Calculated properties

Calculations on a Pd substitutional on Al in aluminum nitride (AlN) (charge -1, spin 1, about Cs symmetry, nucleus: Al with 4 N at 1.84 to 1.90 Å, 3.17 Å from the atom with the most spin, mean of 2 alike) with PBEsol on HSE06 geometries (remark: the isotropic part lacks core polarization) yield a ²⁷Al isotropic hyperfine coupling constant of -4.40 MHz and a ²⁷Al anisotropic hyperfine constant b (A∥ = a + 2b) of 0.34 MHz.